First-principles data

1. AgZnInS3 (#8): DFT-PBEsol softest optical mode frequency at q = 0 (negative if unstable) 40.03 cm-1
2. NiAlPSe (#160): PET-OMat-S (machine-learned potential) softest optical mode frequency at q = 0 (negative if unstable) 74.69 cm-1
3. CsGaS2 (C2), on the lattice of CsGaSe2: DFT-PBEsol softest optical mode frequency at q = 0 (negative if unstable) 25.00 cm-1, one-third of the trace of the high-frequency dielectric tensor 3.332, zero-frequency electronic refractive index (directional average) 1.825
4. VIrPd (P63/mmc): SevenNet-0 (machine-learned potential) softest optical mode frequency at q = 0 (negative if unstable) -36.70 cm-1